Relaxed structures from a DFT study of Gd in place of Zr at the 180° domain wall on (100) in polar orthorhombic (Pca21) ZrO2

They can include metastable forms and reference structures, such as a clean host or a free molecule. Learned potentials proposed many of the starting structures, and made any amorphous part.

The defect with the wall at one place (GdO128Zr63, charge -1), relaxed in r2SCAN+rVV10:
192
Lattice="5.0826 5.0604 0 -5.0826 5.0604 0 0.0006 -0.3005 42.2086" pbc="T T T"
O -1.294 3.89 0.134
O 3.789 3.89 0.134
O -3.867 6.154 0.476
O 1.216 6.154 0.476
Zr -0.187 2.452 1.168
Zr -0.187 7.513 1.168
Zr -2.692 4.819 1.463
Zr 2.391 4.819 1.463
O -1.037 5.916 2.119
O 4.046 5.916 2.119
O 1.114 3.46 2.493
O 1.114 8.52 2.493
O -1.433 3.482 2.756
O -1.433 8.543 2.756
O -3.506 5.871 3.193
O 1.577 5.871 3.193
Zr -0.179 4.842 3.8
Zr -0.179 9.902 3.8
Zr 2.376 2.454 4.107
Zr 2.376 7.514 4.107
O -0.908 1.458 4.688
O -0.908 6.518 4.688
O 1.12 3.836 5.144
O 1.12 8.896 5.144
O -1.424 3.838 5.375
O 3.658 3.839 5.375
O -3.432 6.52 5.861
O 1.651 6.52 5.861
Zr -0.16 2.482 6.436
Zr -0.16 7.542 6.436
Zr -2.693 4.84 6.752
Zr 2.39 4.84 6.752
O -0.868 5.842 7.291
O 4.214 5.842 7.291
O 1.131 3.473 7.794
O 1.131 8.533 7.794
O -1.41 3.475 8.001
O -1.41 8.535 8.001
O -3.398 5.849 8.506
O 1.684 5.849 8.506
Zr -0.147 4.847 9.071
Zr -0.147 9.908 9.071
Zr 2.399 2.485 9.393
Zr 2.399 7.545 9.393
O -0.845 1.494 9.914
O -0.845 6.554 9.914
O -3.94 3.867 10.431
O 1.142 3.866 10.431
O -1.4 3.86 10.631
O 3.682 3.861 10.63
O -3.384 6.554 11.141
O 1.699 6.555 11.14
Zr -0.133 2.501 11.709
Zr -0.133 7.561 11.708
Zr -2.67 4.858 12.03
Zr 2.411 4.858 12.03
O -0.835 0.796 12.544
O -0.834 5.855 12.542
O 1.153 3.484 13.064
O 1.154 8.545 13.064
O -1.386 3.496 13.268
O -1.387 8.554 13.264
O -3.374 5.864 13.767
O 1.708 5.864 13.767
Zr -0.122 4.864 14.348
Zr 4.961 4.862 14.347
Zr 2.421 2.499 14.665
Zr 2.422 7.561 14.669
O -0.829 1.503 15.185
O -0.835 6.563 15.179
O -3.914 3.886 15.691
O 1.166 3.882 15.691
O -1.375 3.866 15.917
O 3.71 3.872 15.902
O -3.384 6.562 16.389
O 1.7 6.559 16.38
Zr -0.106 2.515 16.994
Zr -0.105 7.578 16.988
Zr -2.649 4.886 17.312
Zr 2.428 4.878 17.296
O -0.864 0.842 17.842
O -0.843 5.897 17.826
O 1.181 3.514 18.313
O 1.183 8.571 18.314
O -1.349 3.542 18.581
O -1.361 8.565 18.551
O -3.424 5.923 18.991
O 1.671 5.914 18.973
Zr -0.085 4.902 19.643
Zr 4.976 4.881 19.636
Zr -2.62 2.504 19.945
Zr 2.414 2.514 19.933
O -0.83 1.498 20.528
O -1.01 6.438 20.53
O -3.859 3.904 20.914
O 1.139 3.834 20.951
O 3.675 3.948 21.163
O -1.351 3.845 21.301
O 1.653 6.427 21.479
O 1.6 1.465 21.633
Zr -0.042 2.495 22.364
Gd -0.04 7.549 22.372
Zr -2.609 4.93 22.528
Zr 2.454 4.916 22.515
O -1.383 1.269 23.279
O -1.403 6.216 23.48
O 1.274 3.644 23.596
O -3.729 3.717 23.71
O -1.2 3.673 23.919
O 3.794 3.762 23.958
O 1.082 1.171 24.207
O 1.208 6.153 24.168
Zr -2.42 2.365 24.922
Zr -2.471 7.424 24.928
Zr 0.043 4.811 25.155
Zr 0.092 9.82 25.199
O -1.624 5.832 25.938
O 3.494 5.835 25.893
O 1.329 3.435 26.241
O 1.347 8.453 26.28
O -1.194 3.417 26.54
O -1.198 8.467 26.554
O 0.885 5.829 26.941
O 0.895 0.757 26.964
Zr 2.633 4.78 27.532
Zr -2.437 4.768 27.559
Zr 0.091 2.401 27.836
Zr 0.091 7.46 27.852
O -1.687 6.437 28.491
O 3.385 6.447 28.466
O -3.734 3.763 28.931
O 1.351 3.762 28.909
O -1.184 3.772 29.161
O 3.893 3.78 29.163
O 0.832 1.392 29.641
O 0.843 6.444 29.639
Zr -2.437 2.402 30.181
Zr -2.441 7.467 30.177
Zr -4.981 4.768 30.494
Zr 0.101 4.769 30.494
O -1.708 5.784 31.088
O 3.374 5.783 31.085
O 1.366 3.415 31.567
O 1.368 8.471 31.571
O -1.174 3.403 31.788
O -1.175 8.464 31.789
O 0.829 0.723 32.289
O 0.828 5.783 32.289
Zr -2.428 4.785 32.817
Zr 2.654 4.785 32.817
Zr 0.116 2.42 33.135
Zr 0.116 7.481 33.136
O -1.706 6.474 33.714
O 3.377 6.475 33.713
O -3.704 3.79 34.207
O 1.379 3.789 34.205
O -1.162 3.794 34.422
O 3.92 3.795 34.423
O 0.843 1.422 34.919
O 0.844 6.482 34.919
Zr -2.419 2.426 35.458
Zr 2.663 2.426 35.458
Zr -4.953 4.786 35.772
Zr 0.13 4.786 35.772
O -1.677 5.811 36.356
O 3.406 5.811 36.355
O -3.688 3.431 36.836
O 1.394 3.431 36.835
O -1.15 3.432 37.071
O -1.15 8.492 37.071
O 0.88 0.751 37.525
O 0.88 5.811 37.525
Zr -2.406 4.814 38.103
Zr 2.677 4.815 38.103
Zr 0.149 2.426 38.41
Zr 0.149 7.486 38.41
O -1.605 1.395 39.022
O -1.605 6.456 39.023
O -3.679 3.784 39.456
O 1.403 3.784 39.456
O -1.144 3.808 39.72
O 3.938 3.808 39.72
O 1.008 1.351 40.095
O 1.008 6.412 40.095
Zr -2.42 2.448 40.748
Zr 2.663 2.448 40.748
Zr -4.925 4.815 41.042
Zr 0.157 4.815 41.042
O -1.246 1.113 41.739
O -1.246 6.173 41.739
O 1.263 3.378 42.078
O 1.263 8.438 42.079

The defect with the wall at one place (GdO128Zr63, charge -1), relaxed in r2SCAN+rVV10:
192
Lattice="5.0826 5.0604 0 -5.0826 5.0604 0 0.0006 -0.3005 42.2086" pbc="T T T"
O -1.287 3.886 0.133
O 3.795 3.886 0.133
O -3.864 6.136 0.491
O 1.219 6.136 0.491
Zr -0.203 2.422 1.166
Zr -0.203 7.483 1.166
Zr -2.705 4.777 1.472
Zr 2.378 4.777 1.472
O -1.044 5.874 2.117
O 4.038 5.874 2.117
O 1.102 3.405 2.499
O 1.102 8.466 2.499
O -1.45 3.432 2.753
O -1.45 8.493 2.753
O -3.518 5.807 3.203
O 1.565 5.808 3.203
Zr -0.194 4.779 3.801
Zr -0.194 9.839 3.802
Zr 2.359 2.393 4.11
Zr 2.359 7.454 4.11
O -0.928 1.389 4.686
O -0.928 6.45 4.686
O 1.095 3.761 5.149
O 1.095 8.821 5.149
O -1.447 3.764 5.373
O 3.636 3.764 5.373
O -3.45 6.441 5.862
O 1.632 6.441 5.862
Zr -0.189 2.391 6.437
Zr -0.189 7.451 6.437
Zr -2.724 4.752 6.752
Zr 2.359 4.752 6.752
O -0.892 5.744 7.287
O 4.19 5.744 7.287
O 1.101 3.371 7.795
O 1.101 8.431 7.795
O -1.444 3.372 7.996
O -1.444 8.432 7.996
O -3.432 5.74 8.506
O 1.651 5.74 8.506
Zr -0.18 4.731 9.069
Zr -0.18 9.791 9.069
Zr 2.364 2.374 9.392
Zr 2.365 7.434 9.392
O -0.881 1.376 9.906
O -0.882 6.436 9.906
O 1.101 3.741 10.433
O 1.101 8.802 10.433
O -1.439 3.735 10.624
O 3.643 3.736 10.623
O -3.417 6.426 11.138
O 1.666 6.426 11.138
Zr -0.179 2.358 11.704
Zr -0.179 7.418 11.703
Zr -2.717 4.719 12.028
Zr 2.365 4.719 12.027
O -0.87 5.703 12.531
O 4.21 5.705 12.533
O 1.106 3.331 13.064
O 1.106 8.39 13.064
O -1.439 8.399 13.25
O -1.438 3.339 13.254
O -3.416 5.701 13.767
O 1.666 5.699 13.77
Zr -0.172 4.694 14.341
Zr -0.171 9.753 14.339
Zr 2.371 2.342 14.66
Zr 2.373 7.4 14.664
O -0.868 1.341 15.163
O -0.873 6.405 15.155
O 1.107 3.709 15.697
O 1.109 8.77 15.694
O -1.431 3.692 15.891
O 3.65 3.702 15.883
O -3.415 6.39 16.39
O 1.675 6.39 16.394
Zr -0.168 2.319 16.976
Zr -0.169 7.383 16.974
Zr -2.708 4.693 17.3
Zr 2.37 4.686 17.299
O -0.855 5.66 17.771
O 4.199 5.677 17.803
O 1.118 3.297 18.323
O 1.117 8.359 18.32
O -1.425 3.315 18.535
O -1.43 8.351 18.511
O -3.425 5.688 19.01
O 1.658 5.677 19.027
Zr -0.16 4.655 19.612
Zr -0.16 9.709 19.613
Zr 2.368 2.313 19.931
Zr 2.409 7.365 19.936
O -0.792 1.335 20.43
O -0.953 6.291 20.404
O 1.157 8.757 20.929
O 1.09 3.665 20.98
O 3.615 3.731 21.119
O -1.422 3.644 21.242
O 1.817 6.311 21.624
O -3.411 6.362 21.689
Zr -0.159 2.263 22.272
Gd -0.138 7.286 22.317
Zr 2.4 4.643 22.562
Zr -2.738 4.661 22.577
O 4.169 5.63 23.141
O -1.084 5.568 23.296
O 1.106 3.335 23.611
O 1.169 8.458 23.721
O -1.394 3.146 23.913
O -1.46 8.391 23.971
O 1.413 5.801 24.221
O -3.64 5.821 24.279
Zr -0.18 4.592 24.898
Zr -0.139 9.725 24.938
Zr 2.365 2.274 25.221
Zr 2.316 7.332 25.217
O 3.704 5.948 25.914
O -1.341 5.952 25.954
O -3.833 3.717 26.305
O 1.259 3.705 26.27
O -1.275 3.475 26.54
O -1.263 8.547 26.575
O 1.279 1.218 26.903
O 1.287 6.287 26.897
Zr -2.377 4.928 27.549
Zr 2.7 4.929 27.55
Zr 0.129 2.57 27.85
Zr 0.126 7.627 27.861
O -1.518 1.456 28.532
O -1.525 6.515 28.548
O -3.669 3.91 28.921
O 1.411 3.909 28.907
O -1.125 3.895 29.17
O 3.955 3.895 29.184
O 0.943 1.506 29.625
O 0.953 6.558 29.623
Zr -2.371 2.521 30.185
Zr 2.709 2.519 30.189
Zr -4.921 4.909 30.497
Zr 0.159 4.909 30.496
O -1.633 5.911 31.118
O 3.448 5.912 31.115
O -3.662 3.527 31.563
O 1.418 3.532 31.559
O -1.118 3.518 31.793
O -1.119 8.579 31.798
O 0.898 0.838 32.285
O 0.895 5.897 32.285
Zr -2.378 4.877 32.826
Zr 2.703 4.88 32.825
Zr 0.16 2.519 33.138
Zr 0.16 7.58 33.139
O -1.649 1.502 33.724
O -1.649 6.561 33.726
O -3.66 3.873 34.207
O 1.423 3.872 34.205
O -1.121 3.877 34.427
O 3.961 3.878 34.429
O 0.887 1.498 34.92
O 0.889 6.557 34.92
Zr -2.376 2.496 35.464
Zr 2.707 2.496 35.464
Zr -4.912 4.861 35.776
Zr 0.17 4.861 35.775
O -1.642 5.873 36.361
O 3.441 5.874 36.361
O -3.656 3.49 36.837
O 1.427 3.49 36.837
O -1.114 3.491 37.071
O -1.114 8.551 37.071
O 0.916 0.805 37.527
O 0.915 5.865 37.527
Zr -2.377 4.858 38.106
Zr 2.705 4.858 38.106
Zr 0.175 2.471 38.412
Zr 0.175 7.531 38.412
O -1.579 1.441 39.016
O -1.579 6.501 39.017
O -3.651 3.816 39.461
O 1.431 3.816 39.461
O -1.121 3.845 39.718
O 3.962 3.845 39.719
O 1.028 1.374 40.099
O 1.028 6.434 40.099
Zr -2.395 2.472 40.743
Zr 2.687 2.472 40.743
Zr -4.898 4.828 41.049
Zr 0.185 4.828 41.049
O -1.236 1.114 41.726
O -1.236 6.174 41.726
O 1.269 3.364 42.083
O 1.269 8.424 42.083

The defect with the wall at one place (GdO128Zr63, charge -1), relaxed in r2SCAN+rVV10:
192
Lattice="5.0826 5.0604 0 -5.0826 5.0604 0 0.0006 -0.3005 42.2086" pbc="T T T"
O -1.297 3.889 0.137
O 3.786 3.889 0.137
O -3.868 6.158 0.474
O 1.214 6.157 0.474
Zr -0.188 2.455 1.171
Zr -0.188 7.516 1.171
Zr -2.696 4.824 1.463
Zr 2.386 4.824 1.463
O -1.045 5.923 2.118
O 4.038 5.923 2.118
O 1.105 3.472 2.494
O 1.105 8.533 2.494
O -1.441 3.491 2.758
O -1.441 8.552 2.758
O -3.516 5.885 3.191
O 1.567 5.885 3.191
Zr -0.193 4.859 3.8
Zr 4.89 4.859 3.8
Zr 2.36 2.47 4.108
Zr 2.36 7.53 4.108
O -0.923 1.476 4.686
O -0.923 6.536 4.686
O 1.102 3.855 5.145
O 1.102 8.916 5.144
O -1.444 3.859 5.374
O 3.639 3.859 5.374
O -3.452 6.541 5.86
O 1.63 6.542 5.86
Zr -0.182 2.505 6.436
Zr -0.182 7.566 6.436
Zr -2.716 4.862 6.752
Zr 2.366 4.862 6.752
O -0.893 5.867 7.287
O 4.189 5.867 7.287
O 1.104 3.499 7.795
O 1.104 8.56 7.794
O -1.437 3.501 7.998
O -1.437 8.562 7.998
O -3.424 5.877 8.504
O 1.659 5.876 8.504
Zr -0.179 4.88 9.069
Zr 4.904 4.88 9.069
Zr 2.366 2.517 9.392
Zr 2.366 7.577 9.392
O -0.874 1.531 9.908
O -0.875 6.591 9.907
O -3.976 3.903 10.431
O 1.107 3.903 10.432
O -1.438 3.898 10.623
O 3.645 3.898 10.623
O -3.417 6.595 11.14
O 1.666 6.595 11.14
Zr -0.172 2.541 11.705
Zr -0.171 7.601 11.705
Zr -2.71 4.895 12.028
Zr 2.372 4.895 12.028
O -0.87 0.832 12.533
O -0.867 5.89 12.53
O 1.108 3.526 13.067
O 1.109 8.585 13.066
O -1.431 3.534 13.254
O -1.431 8.594 13.251
O -3.405 5.902 13.769
O 1.677 5.901 13.771
Zr -0.17 4.911 14.341
Zr 4.914 4.909 14.339
Zr 2.374 2.553 14.662
Zr 2.375 7.61 14.665
O -0.857 1.565 15.163
O -0.862 6.629 15.155
O -3.968 3.939 15.696
O 1.113 3.939 15.699
O -1.43 3.923 15.886
O 3.651 3.932 15.881
O 1.673 1.568 16.395
O 1.681 6.629 16.401
Zr -0.16 2.572 16.976
Zr -0.162 7.633 16.975
Zr -2.7 4.935 17.3
Zr 2.378 4.929 17.302
O -0.873 0.868 17.798
O -0.843 5.907 17.763
O 1.118 3.56 18.331
O 1.119 8.621 18.327
O -1.42 3.574 18.527
O 3.658 3.552 18.506
O 1.68 5.941 19.039
O -3.401 5.955 19.014
Zr -0.161 4.94 19.609
Zr 4.927 4.936 19.608
Zr -2.671 2.584 19.938
Zr 2.371 2.591 19.936
O -0.766 1.637 20.419
O -0.923 6.603 20.38
O -3.912 4.007 20.934
O 1.101 3.974 20.993
O 3.615 4.046 21.103
O -1.418 3.95 21.21
O 1.708 1.622 21.718
O 1.842 6.639 21.66
Zr -0.154 2.598 22.258
Gd -0.145 7.636 22.298
Zr 2.405 4.948 22.568
Zr -2.714 4.955 22.587
O -0.845 0.883 23.119
O -0.983 5.849 23.214
O 1.104 3.627 23.634
O 1.163 8.756 23.736
O -1.412 3.502 23.882
O 3.617 3.681 23.956
O 1.562 6.047 24.289
O -3.486 6.059 24.343
Zr -0.191 4.965 24.89
Zr 4.928 5.022 24.927
Zr -2.754 2.616 25.222
Zr 2.361 2.624 25.23
O -0.996 1.572 25.865
O -0.968 6.639 25.853
O -3.987 3.98 26.312
O 1.107 3.971 26.28
O -1.439 4.002 26.538
O 3.654 3.991 26.583
O 1.487 1.539 26.941
O 1.5 6.596 26.931
Zr -0.164 2.641 27.551
Zr -0.159 7.689 27.563
Zr -2.738 5.004 27.857
Zr 2.357 5.005 27.853
O -1.322 1.306 28.588
O -1.33 6.363 28.586
O 1.242 3.571 28.907
O 1.246 8.627 28.918
O -1.281 3.79 29.174
O 3.803 3.785 29.192
O -3.78 6.041 29.533
O 1.302 6.047 29.529
Zr -2.386 2.352 30.189
Zr -2.389 7.409 30.193
Zr 0.118 4.719 30.48
Zr 0.116 9.776 30.486
O -1.519 5.831 31.179
O 3.562 5.832 31.181
O 1.4 3.374 31.533
O 1.402 8.432 31.538
O -1.136 3.391 31.805
O -1.137 8.451 31.813
O 0.95 0.724 32.242
O 0.948 5.783 32.24
Zr -2.383 4.76 32.824
Zr 2.698 4.762 32.824
Zr 0.148 2.366 33.125
Zr 0.148 7.426 33.127
O -1.633 6.419 33.754
O 3.449 6.421 33.754
O -3.679 3.746 34.183
O 1.403 3.745 34.181
O -1.135 3.755 34.433
O 3.947 3.755 34.436
O 0.9 1.371 34.9
O 0.902 6.431 34.899
Zr -2.393 2.4 35.465
Zr -2.394 7.46 35.465
Zr -4.934 4.761 35.769
Zr 0.149 4.761 35.768
O -1.637 5.795 36.372
O 3.445 5.796 36.372
O -3.674 3.414 36.825
O 1.409 3.414 36.825
O -1.136 3.413 37.078
O -1.137 8.473 37.078
O 0.908 0.74 37.517
O 0.908 5.801 37.517
Zr -2.39 4.798 38.107
Zr 2.692 4.798 38.107
Zr 0.16 2.404 38.409
Zr 0.16 7.465 38.409
O -1.588 1.375 39.032
O -1.588 6.436 39.032
O -3.675 3.768 39.45
O 1.408 3.768 39.45
O -1.138 3.792 39.723
O 3.944 3.792 39.724
O 1.02 1.336 40.092
O 1.02 6.396 40.092
Zr -2.418 2.441 40.751
Zr 2.665 2.441 40.751
Zr -4.927 4.81 41.041
Zr 0.156 4.811 41.041
O -1.241 1.11 41.741
O -1.241 6.171 41.741
O 1.262 3.377 42.076
O 1.262 8.438 42.076
